Task: estimate the PBEsol result for YAl2Cu3O6 in No. 12 (remark: doubtful).
Answer: hole mass (harmonic mean over directions) 2.679 m_e

When unstrained ZnS (wurtzite 2H, P63mc) is measured, the density is 4.09 g/cm³ (X-ray density). When unstrained ZnS (wurtzite, P63mc) is measured, a = 3.82, c = 6.238 Å.
Task: estimate the PBEsol result for wurtzite zinc monosulfide (-2.4% uniaxial strain along [11-20]).
Answer: lattice constant a 3.788 Å, lattice constant c 6.239 Å, density 4.246 g/cm³, mean distance to the nearest neighbour 2.309 Å, shortest distance from S to its first shell of neighbours 2.309 Å and longest distance from S to its first shell of neighbours 2.320 Å